Computed values

compound  symmetry  system  functional  result
monoclinic Lu₂O₂(O₂)  C2/m  (001) face, O termination above Lu  r²SCAN  outer atoms move out from slab middle (O) 0.03 Å
LiBeAs  P4/nmm  (100) surface, ending in LiBeAs over LiBeAs  r²SCAN  outer atoms move out from slab middle (Li) -0.14 Å; outer atoms move out from slab middle (Be) -0.28 Å; outer atoms move out from slab middle (As) 0.06 Å
tetragonal Pd₃PtS₄  P4₂/m  (121) face, S termination above S and Pt  r²SCAN  outer atoms move out from slab middle (S) -0.09 Å
hexagonal LaMgAg  P-62m  (10-10) face, La termination above Ag  r²SCAN  outer atoms move out from slab middle (La) -0.19 Å
triclinic KCdGeAs₂  P-1  (100) face, K termination above K and 2 As  r2SCAN+rVV10  outer atoms move out from slab middle (K) -0.48 Å
orthorhombic Ti₂Pd₃  Cmcm  (110) face, Pd termination above Ti and Pd  r²SCAN  outer atoms move out from slab middle (Pd) -0.11 Å
tetragonal LaIr₂B₂C  I4/mmm  (112) face, B termination above LaIr₂C  r²SCAN  outer atoms move out from slab middle (B) -0.40 Å
tetragonal Fe₄Al₃Ge  P4/mmm  (001) face, half a layer of Ge termination above Fe  r²SCAN  outer atoms move out from slab middle (Ge) -0.01 Å